1. CuAu-type InGaAs2, (100) facet, terminated by GaAs over InAs, from the bulk band edges: HSE06 electron affinity 4.57 eV
2. chalcopyrite CuGaTe2, (110) facet, terminated by CuGaTe2 over CuGaTe2, from the bulk band edges: r2SCAN+rVV10 electron affinity 3.98 eV
3. KGdGeS4 (P21), (001) surface, ending in K over S, from the bulk band edges: HSE06 electron affinity 1.33 eV
4. Sr2Fe3O3Se2 (Pbam), (010) surface, ending in Se over Sr, from the bulk band edges: HSE06 electron affinity 1.19 eV